DFT results

## Al at a Ru site of the [1-10] Σ9 (221) symmetric tilt grain boundary in RuAl with the CsCl structure, one antisite atom per 0.80 nm²
r2SCAN meta-GGA results
remark: not checked against measurements
ΔE_seg for the lowest-energy segregation site, bulk RuAl substitutional reference (negative = attractive): -0.83 eV